DFT results

## Y2AsTe in R-3m, same cell size and shape as Sc2AsTe
r2SCAN results
lowest optical phonon at the zone centre (negative if imaginary): 162.1 cm⁻¹

## TiZr2N in Immm
r2SCAN results
density of states within about 0.4 eV of the Fermi level: 0.678 states/eV per atom
highest zone-centre vibration of the computed cell: 620.8 cm⁻¹

## BaMg2P2 in P-3m1
LDA results
calculated smallest direct gap: 1.623 eV

## VCr3 in Fm-3m
vdW-DF3-opt2 results
density of states within about 0.4 eV of the Fermi level: 0.604 states/eV per atom
energy of mixing from V and Cr in the Im-3m structure: -68.42 meV/atom

## TaTiMo3 in I4mm
HSE06 results
formation energy: -0.13 eV per atom

## ordered Sn0.1Ge0.9 in R3m
r2SCAN results
volume: 24.0 Å³ per atom

## Hf2S3Se in C2/m
vdW-DF-C09 results
remark: doubtful: it includes the strain energy of another functional's geometry
formation energy: -1.72 eV per atom

## NaAlSi in P4/nmm
PBEsol results
remark: without LO-TO splitting
highest zone-center phonon: 398 cm⁻¹